r2SCAN+D3(BJ) predicts that MoReS2Se2 (space group P-6m2) ((0001)-plane biaxial strain: +0.5%) has an electronic DOS in a window of about ±0.2 eV centered on the Fermi energy of 0.508 states/eV per atom, an elastic strain energy of 0.485 meV/atom and an average in-plane normal stress (+ tensile, − compressive) of 0.815 GPa.